formula; space group; system; functional; remark; work function [eV]
Pt3Sn4; C2/m; (001)-oriented surface, 10.8 Å thick film; PBEsol; -; 4.59
Ti3Co2Cu; P-3m1; (11-20)-oriented surface, 8.4 Å thick film; PBEsol; -; 4.04
Ti3MoAl2; P-3m1; (10-10)-oriented surface, 7.7 Å thick film; r2SCAN; -; 3.97
Hf5N4; R-3m; (10-11) surface, 11.0 Å film; TM; -; 3.94
HfAuCuIn; F-43m; (110)-oriented surface, 9.2 Å thick film; r2SCAN+SOC; -; 4.59
FeCo2B; -; (010)-oriented slab, ca. 10 Å thick, outermost cobalt exchanged for manganese; HSEsol; doubtful; 3.68
Mo8Cr; I4/mmm; (110)-oriented surface, 13.1 Å thick film; vdW-DF-C09; -; 4.45
Ti3FeRh2; P4/mmm; (110)-oriented surface, 4.1 Å thick film; LDA; -; 4.47